crystal & space group & case & functional & remark & result \\
\hline
V$_2$NbC$_2$ & R$\bar{3}$m, No. 166 & (11$\bar{2}$0) face, d$_{slab}$ = 10.5 Å & LDA & - & calculated electronic band gap 0.0 eV \\
KClF$_2$ & R$\bar{3}$m, No. 166 & (11$\bar{2}$0) face, d$_{slab}$ = 6.5 Å & GGA-PBEsol & - & E$_{surf}$ 0.2 J/m2 \\
CoMnGe & P6$_3$/mmc, No. 194 & vanadium-on-Mn substitution, doped with 8.33% vanadium & GGA-PBEsol & doubtful & N(E) within ~0.4 eV of E$_F$ 0.817 states/eV per atom; degree of spin polarisation around E$_F$ -11.85 %; net spin magnetic moment per cell 30.95 μB; largest on-site spin moment 2.646 μB \\
stillwellite-type SrBPO$_5$ & - & V$_\text{O}$[0] (next to 2 B), pure-element reservoirs, 24-atom supercell & optB88-vdW & doubtful: it includes the strain energy of another functional's geometry & energy of formation 6.4 eV \\